First-principles data

r²SCAN predicts that HeY2O3 in Ia-3, cubic (spin-restricted) has a formation energy of -3.1 eV/atom.
r²SCAN predicts that the (10-12) surface of Zr6N in P-3m1 has a work function of 3.6 eV.
HSE06 (on a learned potential's structures, which DFT didn't relax again where its forces were small, with any size correction from that potential's own relaxations, and in HSE06's lattice) gives LaYO3 (lanthanum yttriate) in Ibca, orthorhombic (remark: here with no correction for the supercell's size) a migration barrier for O by vacancies in all three directions, by HSE06 of 0.83 eV.
r²SCAN gives the (010) facet of BaAl2O4 (barium monoaluminate) in P212121, orthorhombic a surface energy of 1.2 J/m2.
r2SCAN+rVV10 predicts that BeCdSn2As4(103) in I-42m, tetragonal has a surface energy of 0.9 J/m2.
HSE06, as a correction to r2SCAN+U predicts that spinel nickel orthogermanate(100) (remark: about 0.9 eV less on a face of like energy) has an electron affinity by HSE06 of 4.34 eV and an ionisation energy by HSE06 of 8.25 eV.
r2SCAN+rVV10 predicts that Ag3GeTe4(001) in I-42m, tetragonal has a work function of 5.4 eV.
r²SCAN gives Tl2Hf5N3(0001) in R-3m, rhombohedral a surface energy of 1.6 J/m2.
r²SCAN predicts that the (101) surface of Be8Sn7SiAs16 in I-4 (remark: may be polar) has a surface energy of 0.9 J/m2.
Measurements on SiO2 (amorphous, fused silica) find a band gap of 9.0 eV (298 K). HSE06 predicts that cristobalite silicon dioxide in P41212, tetragonal has a calculated band gap of 7.5 eV.
r²SCAN gives MnCo5Ga2(100) in I4/mmm, tetragonal a work function of 4.8 eV.
r²SCAN predicts that ScMgNi(0001) in P-62m, hexagonal (spin-restricted) has a surface energy of 1.2 J/m2.